Computed values

[hybrid DFT (HSE06)] ZrAgZn2 intermetallic (space group F-43m) (remark: without LO-TO splitting): top optical phonon = 199 cm-1
[hybrid DFT (HSE06)] TiCoAl (space group I4mm) (remark: without LO-TO splitting): top optical phonon = 368 cm-1